Calculated properties

1. a-In–Ga–Zn–O with cation ratio In:Ga:Zn = 3:2:1, In atom (bonded to 5 O; to 6 O without the defect; 2.26 Å from the defect) at an O vacancy (charge 0; the missing O was bonded to 4 In; nearest metals In at 1.7 Å, In at 2.1 Å, In at 2.1 Å, In at 2.3 Å and Ga at 3.3 Å): r2SCAN (remark: such values missed their lab check, which had only other elements; a learned potential made the glass) quadrupole coupling C_Q of ¹¹⁵In -192 MHz, field-gradient asymmetry η 0.80
2. the gas-phase protolysis SnH2Cl2 + H2 → SnH3Cl + HCl: CCSD(T)//ωB97X-D3(BJ) reaction enthalpy at 298 K 72.4 kJ/mol
3. θ-Al2O3, complex formed by F incorporated on the O sublattice and Mg incorporated on the Al sublattice, charge +1, spin 1/2, on the O site with 3 Al at a mean 1.83 Å and the Al site with 6 O at a mean 1.93 Å, about C1 symmetry, nucleus: O with 2 Al at 1.73 Å and 1 Mg at 1.93 Å, 2.82 Å from the atom with the most spin: DD-PBE0 on HSE06 geometries (remark: HSE06, which gave the structure, may spread the hole too far) isotropic ¹⁷O hyperfine coupling a -4.82 MHz, axial ¹⁷O hyperfine coupling b (A∥ = a + 2b) -4.12 MHz, quadrupole coupling eQVzz/h of ¹⁷O 3.28 MHz, net spin on the atom (in its Voronoi cell) 0.021 electrons
4. hydroxylated α-cristobalite SiO2(101) (single silanols, 4.9 OH/nm²), band of the bend of OH bonded to Ta (mixed with the antisymmetric Ta-O stretch of OH bonded to Ta; the 3rd highest in wavenumber of 3 such; one mode per cell) at the reacting site before the step Ta-O-H* + HfCl4 → Ta-O-HfCl3* + HCl (earlier: TaCl5 binds at O-H and loses Cl as HCl, then H2O replaces the grafted group's Cl with OH, releasing HCl (four times)), 1.6 nm² surface cell: rev-vdW-DF2 (remark: such values missed their lab check in r2SCAN+rVV10) harmonic wavenumber 530 cm-1
5. single Re atom on freestanding 1T-HfS2 monolayer with one S vacancy in the top S layer, TS for passing through the sheet: r2SCAN+rVV10 deformation energy of the sheet 4.41 eV
6. β-Si3N4(0001) with surface densities of 6.0 nm⁻² for NH2 and 6.0 nm⁻² for NH, band of the bend of NH bonded to two Si (the lower in wavenumber of 2 such; one mode per cell) at the reacting site before the step N-H* + Hf(NMe2)4 → N-Hf(NMe2)3* + HNMe2, 1.5 nm² surface cell: rev-vdW-DF2 (remark: not checked against measurements) infrared intensity (per cell, field normal to the surface) 0.1 km/mol
7. monoclinic Ga2O3, complex formed by Hf incorporated on the Ga sublattice and a vacant O site, on the 6-fold O-coordinated Ga site (mean Ga–O 2.00 Å) and the 4-fold Ga-coordinated O site (mean O–Ga 2.01 Å), magnetic moment 1 μB in the +2 charge state and 0 μB in the +1 state, metastable configuration for charges +2 and +1: HSE06 (remark: one charge is never the lowest (negative U); the pair isn't bound at some charges; such energies were too low in their lab check) vertical emission energy if radiative (electron capture at charge +2) 0.71 eV, vertical photoionization energy (electron release from charge +1) 3.15 eV
8. freestanding (110)-oriented tetragonal Hf0.5Zr0.5O2 (P42/nmc) thin film with a thickness of 6 cation layers, hkl for a 3.6 × 3.6 × 5.2 Å cell, Hf/Zr planes alternating, 1 × (O → NH) per face per 26 Å²: HSE06 on r2SCAN+rVV10 geometries (remark: not checked against measurements; the bare film is only metastable; it may have no barrier to the lower form; only metastable) energy change from the bare film (per O replaced by NH, taking up NH3 and giving off H2O, negative if favorable) 0.829 eV
9. first intermediate in the aqueous oxidation of the Si-Si bond of SiH2(SiH3)-SiH3 (a cluster model of silicon) by HO2⁻, no further explicit waters, etchant at 1 mol/L, multistep oxidation; at this point: with the bond whole: B3LYP-D4/C-PCM Si-Si distance (bond to the leaving group) 2.375 Å
10. rutile GeO2, interstitial Mn atom: DD-RSH-CAM (remark: a lower state may be missing; a further charge may be stable; this method missed its lab check) highest stable charge 5 e, lowest stable charge 0.00 e
11. freestanding (011)-oriented HfO2 thin film 8 cation layers thick, cut from the ferroelectric orthorhombic Pca2_1 phase, P ∥ c, 3 × (O → 2 F) per face, 37 Å² cell: one-shot HSE06 on r2SCAN+rVV10 orbitals and geometries (remark: not checked against measurements; includes the effect of the field from its faces' net charge) energy relative to the bulk monoclinic (P21/c) phase and free HF and H2O at 0 K -128.6 meV per cation
12. monoclinic ZrO2 (P21/c), complex formed by C incorporated on the O sublattice and Sr incorporated on the Zr sublattice, charge -1, spin 1/2, on the O site with 3 Zr at a mean 2.09 Å, about C1 symmetry, nucleus: Zr with 6 O at 2.04 to 2.32 Å and 1 C at 2.27 Å, 2.27 Å from the atom with the most spin: PBEsol on HSE06 geometries (remark: the sign means little, as η is near 1) quadrupole coupling eQVzz/h of ⁹¹Zr 29.2 MHz
13. reaction Rh(EtCp)(chd)* → Rh(cyclo[C(CHCH3)CHCHCHCH])(chd)* + H* on Rh(111) precovered with 7.6 CO per nm², 1.57 nm² cell, chd: 1,3-cyclohexadiene: harmonic transition-state theory on r2SCAN+rVV10//rev-vdW-DF2 (remark: the same calculation in rev-vdW-DF2 missed its lab check on clean surfaces' barriers; any barrier to entering the layer is left out; the slab's lower magnetic state isn't used; may be too fast, as any rise to the separated fragments isn't counted) log10 of the reaction probability per collision from the gas (300 °C, if the layer doesn't block it) 0.0
14. interstitial hydrogen near the interface of an Al2O3 layer on In-terminated InP(001), 6.1 Å into the InP from interface 2, the lower cation-terminated (001) face of InP against Al2O3, bonded to 1 P at charge +1, bonded to 1 In at charge -1: HISS (remark: one site in one model; its depth differs with its charge; the same calculation in HSE06 missed its lab check) transition level above valence band of InP (+1/-1) 1.53 eV
15. third transition state in the aqueous cleavage of the Si-O bond of Si(OH)3-OB(OH)3⁻ (a cluster model of borosilicate glass) by two HF, 3 further explicit waters, etchant at 1 mol/L, its parts already together, associative path; at this point: Si-O breaks: ωB97M-V/SMD//B3LYP-D4 Si-O Wiberg bond order (bond to the leaving group) 0.21, intrinsic atomic orbital charge on the central Si 1.95 e, intrinsic atomic orbital charge on the leaving O -0.75 e
16. the reaction SiI3CH3* → CH3* + SiI3* on Si-terminated HfSi(210) (axes b < c < a): harmonic transition-state theory on rev-vdW-DF2 (remark: this method missed its lab check on barriers; an adsorbate has partly split; it probably has a faster way to split; only an estimate, as no saddle converged) log10 of the forward rate constant in s⁻¹ (200 °C) 6.1, log10 of the forward rate constant in s⁻¹ (300 °C) 7.4, log10 of the forward rate constant in s⁻¹ (400 °C) 8.3, log10 of the backward rate constant in s⁻¹ (300 °C, per site at unit coverages) 8.4